DFT results

Calculations on an O atom (bonded to 1 Ga and 2 Zn; 3.24 Å from the defect) at an O vacancy (charge +2; the missing O was bonded to 4 Zn; nearest metals Zn at 2.4 Å, Zn at 2.8 Å, Zn at 3.0 Å, Zn at 3.1 Å and Ga at 3.6 Å) in amorphous In-Ga-Zn oxide (In:Ga:Zn = 1:3:6) with r2SCAN (remark: such values missed their lab check; a learned potential made the glass; includes a lasting rearrangement of the glass) yield a quadrupole coupling C_Q of ¹⁷O of 2.65 MHz and a field-gradient asymmetry η of 0.75. Calculations on the recoil ejection of Ga from the surface of bare GaN(10-10) (kick along the outward normal to the Ga atom, which has 3 Ga-N bonds to the surface and lies 0.26 Å below the highest atom, 0.99 nm² cell at 0 K) with RPBE on r2SCAN geometries (remark: not checked against measurements) yield a frozen-atom removal energy (to take neutral Ga far away with every atom frozen) of 7.70 eV. With HSE06, we obtain for Ga_Si near the interface of the SiO2-capped polar faces of Al0.25Ga0.75N (2.0 Å into the amorphous SiO2 from interface 2, the N face, (000-1), of Al0.25Ga0.75N against SiO2, at a site bonded to 1 N + 3 O) (remark: one site in one model) a net spin moment (charge state 0) of 1 μB, a length of the Ga atom's shortest bond, to O (charge state 0) of 1.757 Å, an intrinsic atomic orbital (IAO) charge of the Ga atom (charge state 0) of 1.18 e and a largest Hirshfeld spin of one atom, on N (charge state 0) of 0.71 μB. With ωB97M-V/SMD//B3LYP-D4, we obtain for the second transition state in the aqueous cleavage of the Si-O bond of SiF3-OTi(OH)3 (a cluster model of a silicate of Ti) by HF with H3O⁺ (3 further explicit waters, etchant at 1 mol/L, its parts already together, associative path; at this point: Si-O forms) a Si-O Wiberg bond order (bond to the leaving group) of 0.61, an intrinsic atomic orbital charge on the central Si of 2.03 e, an intrinsic atomic orbital charge on the leaving O of -0.74 e and a Si-O Wiberg bond order (forming bond) of 0.07. With optB88-vdW//rev-vdW-DF2, we obtain for the dissociation step *Pt(CH2CHCH2)2 → *Pt(CH2CHCH2) + *CH2CHCH2 on the (111) facet of Pt (remark: the same calculation in rev-vdW-DF2 missed its lab check) an activation barrier from the adsorbed reactant of 0.53 eV and an energy of the transition state relative to the gas-phase reactant of -2.76 eV. Calculations on an O atom (bonded to 3 Ga at 1.88 to 1.91 Å; 2.7 Å from the defect's centre; 1.0 Å into the β-Ga2O3 from the interface) at interstitial H (charge -1; 1.1 Å into the amorphous Al2O3 from the interface) in a stack of non-crystalline Al2O3 on the (-201) plane of beta-phase Ga2O3 with HSE06 ΔSCF (remark: atoms' shifts narrowly missed their lab check; one small model of the interface; the glass has partly ordered) yield a core-level O 1s binding-energy shift (relative to the same atom without the defect) of -0.66 eV. With r2SCAN+rVV10//rev-vdW-DF2, we obtain for HCHO adsorbed on Al-terminated D023-ZrAl3(110) (remark: the same calculation in rev-vdW-DF2 missed its lab check on binding energies) a harmonic free energy of adsorption at 10 Pa (200 °C) of -0.70 eV, a harmonic free energy of adsorption at 10 Pa (300 °C) of -0.46 eV and a harmonic free energy of adsorption at 10 Pa (400 °C) of -0.21 eV. Calculations on nitrogen vacancy (V_N) in the vicinity of the Si3N4/GaN(1-100) interface (1.6 Å into the GaN from interface 2, at a site bonded to 4 Ga) with HISS (remark: one site in one model; not converged with the cell's size; the same calculation in HSE06 missed its lab check) yield a transition level above valence band of GaN (+3/+1) of 1.17 eV.